Calculations on interstitial Cu at the stacking fault (4,1) on (0001) in SiC (P63mc) (4H polytype, Zhdanov numbers counted towards the Si face, charge +1) with PBEsol on rescaled r2SCAN geometries (VASP) (remark: not checked against measurements; uncertain by about 0.005 eV from the potential step across the fault) yield a fault segregation energy, minimum-energy site near the middle of the polar fault, negative for attraction, relative to the guest's lower-energy side of 0.005 eV.
With r2SCAN+rVV10//rev-vdW-DF2, we obtain for SiH3Cl* → SiH3* + Cl* on Ni-precovered, Si-terminated NiSi2(111) (15.6 Ni/nm²) (1.15 nm² cell) (remark: the same calculation in rev-vdW-DF2 missed its lab check on clean surfaces' barriers) an activation energy (Ea) relative to the adsorbed reactant state of 0.31 eV, a reverse barrier height, Eb,rev, from products at infinite separation on the surface of 0.55 eV and an apparent activation barrier, referenced to the gas-phase reactant of -1.87 eV.
Calculations on an individual Ag atom on an uncovered TaC(100) substrate with transition-state theory on r2SCAN+rVV10 (remark: this method missed its lab check on barriers; only a scale, as the barrier is under 3 kT) yield a surface-diffusion hop rate per path, lowest-barrier direction, 25 °C of 4.3e+10 s⁻¹, a surface-diffusion hop rate per path, lowest-barrier direction, 100 °C of 7.4e+10 s⁻¹, a surface-diffusion hop rate per path, lowest-barrier direction, 250 °C of 1.4e+11 s⁻¹ and a surface-diffusion hop rate per path, lowest-barrier direction, 400 °C of 1.9e+11 s⁻¹.
With r2SCAN+rVV10, we obtain for the reaction H2Se(g) → SeH* + H* (dissociative adsorption; SeH goes to the In atom and H to the P atom) at the two atoms of one dimer (bare In and bare P) on InP(001)-2×4 mixed-dimer surface, clean (2.77 nm² cell) a saddle-point distance R(Se···In) of the bond formed in the reaction of 2.84 angstrom, a saddle-point distance R(H···P) of the bond formed in the reaction of 1.89 angstrom, a saddle-point distance R(Se···H) of the bond broken in the reaction of 1.67 angstrom and a lower limit of the transition-state imaginary vibrational frequency of 263 cm-1.
With DFT-r2SCAN, we obtain for an O atom (bonded to 4 In; 2.41 Å from the defect) at interstitial H (charge -1; as H on metal; nearest metals In at 1.9 Å, In at 2.0 Å, In at 2.9 Å, Zn at 3.1 Å and Zn at 3.4 Å) in amorphous indium zinc oxide with an atomic In:Zn ratio of 5:1 (remark: such values missed their lab check; a learned potential made the glass; usually not the lowest form at this charge; the sign means little, as η is near 1) a ¹⁷O quadrupolar coupling constant C_Q of 0.88 MHz and an asymmetry parameter η of the electric field gradient tensor of 0.91.
With DFT-r2SCAN, we obtain for an O atom (of a hydroxyl; neighbours Zn at 1.96 Å (which has 4 O), Zn at 2.02 Å (4 O), Zn at 2.27 Å (4 O); H at 0.990 Å; 0.99 Å from the defect) at interstitial H (charge +1; as a hydroxyl; nearest metals Zn at 2.3 Å, Zn at 2.5 Å, Ga at 2.6 Å, Zn at 2.8 Å and Ga at 2.9 Å) in amorphous gallium zinc oxide with an atomic Ga:Zn ratio of 1:2 (remark: not checked against measurements; a learned potential made the glass; includes a lasting rearrangement of the glass; without the cell's charged background, about 0.2 eV higher per unit of positive charge; with the core hole its sign may differ) an initial-state O 1s core-level binding energy shift relative to the O average in the defect-free film of 0.47 eV and a defect-induced initial-state shift in the O 1s binding energy of the same atom of 0.80 eV.
With LDA on r2SCAN+rVV10 geometries, we obtain for an M-phase (P21/c) HfO2 (111) film with 6 layers of metal ions and vacuum on both sides (bare, doped with 1 Ti for Hf per 49 Å² cell, dopants in the outermost cation layer) (remark: the same calculation in r2SCAN+rVV10 missed its lab check) a ΔE_seg(Ti) referenced to the slab centre (favourable if < 0) of -0.303 eV per Ti.
With DD-PBE0 on HSE06 geometries, we obtain for the Y_{Hf}–H_{i} center in HfO2 (Pca21) (charge +1, spin 1/2, about C1 symmetry, nucleus: O with 2 Hf at 2.10 to 2.15 Å, 1 O at 2.36 Å and 1 Y at 2.39 Å, with the most spin) (remark: the electron may be partly the host's own) an isotropic hyperfine parameter a for ¹⁷O of -45.9 MHz, a ¹⁷O dipolar hyperfine coupling T (A∥ = a_iso + 2T) of -96.3 MHz, an electric quadrupole interaction constant eQV_zz/h of O-17 of -10.5 MHz and a site spin magnetisation (Voronoi-cell integration) of 0.619 electrons.
With r2SCAN+rVV10, we obtain for the short-circuited TiN(111)/Pca2_1-Hf0.5Zr0.5O2(001)/TiN(111) heterostructure with each electrode terminated by its Ti plane (8 cation planes thick, ordered alloy, rock-salt TiN strained to fit the film, abrupt single-domain model, polarization counted from cubic fluorite, with Nb in place of the metal of the electrode's first plane at its top interface, polarized away from the top interface, at the interface that the polarization points away from) (remark: not checked against measurements; the film became distorted at an interface) an interfacial separation (outermost film cations to first electrode plane) of 2.83 angstrom, a rumpling of the electrode's first atomic plane of 0.17 angstrom, a total Bader charge in the interface-side half of the electrode slab of 5.25 e/nm², an average atoms-in-molecules (AIM) charge q(O) of the film's outermost oxygen of -1.33 e and a maximum height of the film's O atoms above its outermost cation plane of 1.60 angstrom.
Calculations on a W atom (bonded to 1 O at 2.04 Å and 10 W at 2.71 to 3.18 Å; bonded to the added O; 4.4 Å into the electrode from the electrode's other outer plane) at interstitial O (3.5 Å into the electrode from the electrode's outer plane) in a stack of W(110)/m-HfO2(010)/W(110) (+5.6 O/nm²) with DFT-r2SCAN (remark: one small model of the interface) yield a q_Bader(W) in the ground state of 0.28 e.
Calculations on the bound vacancy–fluorine pair in Os (P63/mmc) with RPBE on rescaled r2SCAN geometries (remark: not checked against measurements) yield a log₁₀ cv for 50% F trapping at 100 °C (cv in vacancies per host atom) of -71.7, a log₁₀ cv for 50% F trapping at 400 °C (cv in vacancies per host atom) of -40.1 and a log₁₀ cv for 50% F trapping at 800 °C (cv in vacancies per host atom) of -25.4.
Calculations on O-site Cl in amorphous Ga-Zn mixed oxide ([Ga]:[Zn] = 2:1) with DFT-HSE06 (remark: a learned potential made the glass; not checked against measurements; a lower hop is often missed; one hop doesn't show how mobile it is) yield a site-to-site standard deviation of the lowest single-hop migration barrier of Cl in charge state +1 of 0.87 eV.
With r2SCAN with HSE06 band edges, we obtain for Sr on B's site in cubic BAs (F-43m) (remark: this method missed its lab check) a charge-state transition level (0/−1) referenced to the VBM of 1.00 eV and a charge-state transition level (0/−1) under the CBM of 0.83 eV.
Calculations on brittle cleavage along a (111) sheet of Mg solutes occupying Ir lattice sites in Ir (Fm-3m) (3.91 Mg per nm² or 1 per 4 primitive cells of the plane, neutral cell, cut between atomic planes 2.22 Å apart) with DFT-r2SCAN (remark: this method missed its lab check) yield an E_seg per Mg atom (bulk → relaxed cleavage surface, negative values weaken cohesion) of -0.27 eV and a change in relaxed work of separation ΔW_sep/W_sep,0 relative to the pure crystal of -3.4 %.
With ωB97X-D3(BJ), we obtain for the product complex for the gas-phase protonolysis reaction ZrH2Cl2 + H2 → ZrH3Cl + HCl (singlet) a H–Cl separation for the bond created by the reaction of 1.29 angstrom and a bond order (Mayer) of the H–Cl bond formed on going from reactants to products of 0.94.
With rev-vdW-DF2 with HSE06 band edges, we obtain for Er_{Al} in YAl3N4 (Cm) (an ordered alloy, on the 2a site with 4 N neighbours at a mean 1.96 Å, with the pure elements as reservoirs) (remark: the guest's 4f shell is frozen; not checked against measurements) a formation energy ΔEf with the Fermi level at the center of the bandgap of -0.15 eV and a most stable charge state with the Fermi level at midgap of 0.00 e.
Calculations on the polar dissociation of an isolated WHCl5 molecule to WHCl4⁺ and Cl⁻ by electron impact with CCSD(T)//ωB97X-D3(BJ) (remark: not checked against measurements) yield a reaction threshold energy from thermochemistry at 0 K of 6.80 eV.
Calculations on Be migration by the vacancy mechanism in Ta2C (P-3m1) (on Ta's site, paired with a vacancy of Ta) with optB86b-vdW on r2SCAN geometries (remark: not checked against measurements) yield a solute–vacancy binding enthalpy at 0 K (positive when the pair is bound) of 0.97 eV.
With DFT-r2SCAN, we obtain for a Ga atom (bonded to 4 O at 1.83 to 1.88 Å) (the highest in coupling of 5 such) in amorphous multicomponent oxide with In, Ga and Zn cations in a mole ratio of 2:3:1 (defect-free, quenched sample 3) (remark: such values missed their lab check; a learned potential made the glass) a ⁷¹Ga quadrupolar coupling constant C_Q of 17.4 MHz and an asymmetry parameter η of the electric field gradient tensor of 0.59.
With HSE06-D3(BJ)//r2SCAN+rVV10, we obtain for the etch step F2(g) → F (on a further Si) + F (on the site's neighbour Si and the site's own Si), with the surface's Si-Si (the named bond) parted (the first reaction of F2 near the Si-Si back bond of (*Si)2(*SiF)SiF; biaxially strained by -2%) on Si(100)-(2×1):F with one F per dimer atom (1.14 nm² cell) (remark: not checked against measurements) a reaction energy from separated reactants to product of -5.42 eV.
Calculations on free-standing pentagonal PdSe2 ML with Sb on one Se site with r2SCAN+rVV10 (remark: not checked against measurements) yield an E_form of the neutral defect relative to elemental solid Sb and solid Se of 0.85 eV.
With rev-vdW-DF2//r2SCAN+rVV10, we obtain for the reaction Ni(PF3)3* + PF3(g) → Ni(PF3)4* at the added Ni atom (originally bonded to 3 Ni) on (111) surface of nickel with one adatom (1.30 nm² cell) (remark: not checked against measurements; a state may be metastable) an energy change on ligand uptake of 0.38 eV.
With HSE06 on r2SCAN+rVV10 geometries, we obtain for the 2H polytype of MoTe2 (P63/mmc) with rhenium replacing 12.5% of the molybdenum (1.6×10²¹ dopant atoms per cm³) (bulk layered crystal, periodic array of neutral dopants, at the undoped r2SCAN+rVV10 lattice, site symmetry mm2, no spin-orbit coupling) (remark: not checked against measurements; another form is close in energy, and other methods may prefer it) a calculated gap between occupied and unoccupied bands of the doped supercell at the sampled k-points of 0.568 eV.
Calculations on cleavage of SiH3Cl* into SiH3* + Cl* on a CoSi2(111) slab terminated by Si and pre-covered by 3.4 acac per nm² (1.49 nm² cell, acac: acetylacetonate) with harmonic transition-state theory on r2SCAN+rVV10//rev-vdW-DF2 (remark: the same calculation in rev-vdW-DF2 missed its lab check on clean surfaces' barriers; the layer has a lower arrangement that the search missed; the surface itself rearranges; the layer rearranges into a higher form than its reference, and a lower one may exist; only an estimate, as no saddle converged) yield a log₁₀ of the forward rate constant kf (s⁻¹) at 200 °C of 3.0, a log₁₀ of the forward rate constant kf (s⁻¹) at 300 °C of 4.3, a log₁₀ of the forward rate constant kf (s⁻¹) at 400 °C of 5.3 and a log10 of the probability of reaction per impinging gas molecule at 300 °C, provided the layer does not block it of -8.7.
Calculations on a single H adatom on Ag(100) with DFT-PBEsol (remark: the same calculation in r2SCAN+rVV10 missed its lab check on barriers) yield an activation energy for adatom hopping along the easiest direction of 0.114 eV.
With HISS, we obtain for an N dangling bond (backed by two Si) near the interface of Si3N4 on the polar faces of Al0.25Ga0.75N (2.4 Å into the amorphous Si3N4 from interface 2, the N face, (000-1), of Al0.25Ga0.75N against Si3N4, total charge 0, reaction: N-H + H′2 → N-H′ + HH′) (remark: one path at one site in one model; an end point may not be fully relaxed; the path dips below its end; not checked against measurements) a ΔE_rxn of 0.00 eV.
Calculations on the etch step (*Ge)SiHCl2 → *GeH + SiCl2(g) (SiCl2 leaving) on hydrogen-terminated germanium (111) with one Ge-H bond per top-layer atom (1.25 nm² cell) with r2SCAN+rVV10 yield a new Ge-H bond length in the product of 1.54 angstrom.
Calculations on the reaction Mn(PEt3)2* + 2 Cl* → Mn vacancy + MnCl2(PEt3)2(g) at a top Mn atom (originally bonded to 5 Cl) on MnCl2(10-14) facet (1.58 nm² cell) with rev-vdW-DF2//r2SCAN+rVV10 (remark: not checked against measurements; a state may be metastable) yield an energy cost of releasing the etch product from the surface into the gas phase of 1.82 eV.
With PBEsol (partly with r2SCAN force constants) + T-matrix and Boltzmann transport, we obtain for Bi_{Si} in beta-Si3N4 (charge -1, Bi relaxed off the site, like an interstitial beside a vacancy, no free-carrier scattering, 1e20 defects/cm³, averaged over directions) (remark: the same calculation in r2SCAN missed its lab check on dopants that give free carriers; the defect's scattering is probably a little low; this method makes the pure crystal's conductivity far too high; a defect's relative effect may be much too large) a lattice thermal conductivity reduction at room temperature of 73 %.
Calculations on a wurtzite Al0.86B0.14N(0001) film sandwiched between N-terminated NbN(111) electrodes under short-circuit conditions (8 cation planes thick, ordered alloy with zigzag chains of the rarer cation, rock-salt NbN strained to fit the film, single domain) with LDA on r2SCAN+rVV10 geometries (remark: the same calculation in HSE06 missed its lab check; an electrode reconstructed; an interface reacted) yield an electron Schottky barrier height with polarization pointing away from the interface of 3.15 eV, a Schottky barrier for electrons ΦBn (P toward the contact) of 2.20 eV, a hole barrier Φh at the interface with negative bound polarization charge of 0.94 eV and a hole barrier Φh at the interface with positive bound polarization charge of 1.89 eV.
Calculations on a Ti atom (in Cl3Ti; bonded to 3 Cl, and to 3 O of the surface) of the adsorbed product of the step O-H* + TiCl4 → O-TiCl3* + HCl on O-terminated TiN(111) (1 ML of O on the sites of the next N layer, with H on one third of the O atoms) (coverage 1.08 per nm²) with r2SCAN ΔSCF on r2SCAN+rVV10 geometries (remark: not checked against measurements; an idealized termination; the product may have lower forms; less sure for a transition metal in a compound) yield a shift in Ti 2p3/2 core ionisation energy (binding energy plus adsorbate-free surface work function) relative to titanium attached to 4 Cl in TiCl4 gas of -5.30 eV, a titanium 2p3/2 chemical shift (initial-state part, relative to titanium bonded to 4 Cl in TiCl4 vapour, after adding the work function of the surface without adsorbates) of -1.43 eV and a final-state (FS) term of the Ti 2p3/2 CLS (ref. Ti bound to 4 Cl in TiCl4 gas, adsorbate-free surface WF added) of -3.87 eV.
Calculations on the reaction Si-N + HBr → Si-Br + H-N of one molecule with one Si-N bond in non-crystalline Hf2Si2O5N2 (at one 1.78 Å bond picked for a low product and as typical, with the attacked Si bonded to 3 O and 1 N, and the leaving N to 3 Si at angles of 116° and 120° to the bond, in the product) with r2SCAN+rVV10 (remark: a learned potential made the glass; the molecule falls apart with next to no barrier) yield a Bader atomic charge Q of the attacked silicon centre of 3.14 e, a Bader effective charge of the departing N atom of -2.02 e, a partial charge (Bader) on the molecule's Br of -0.70 e and a Bader charge of the transferred hydrogen of 0.49 e.